DFT (r2SCAN) gives F_i in Ti6N (space group P-31m) a binding energy of one added F atom of 4.20 eV, a volume that one added F atom takes up of 3.5 Å³ and a change of the cell's net moment with one F atom added of 0.00 μB.
DFT (r2SCAN) predicts that Ti7WN8 (space group Fm-3m) has a shear modulus of 187 GPa and a Young's modulus of 467 GPa.
r²SCAN+U+rVV10 predicts that a (101) slab of MnTi2O4 (space group I4_1/a) has a surface energy of 1.61 J/m2.
DFT (r2SCAN) gives ThBi (space group Pm-3m) a shear modulus of 35 GPa and a Young's modulus of 91 GPa.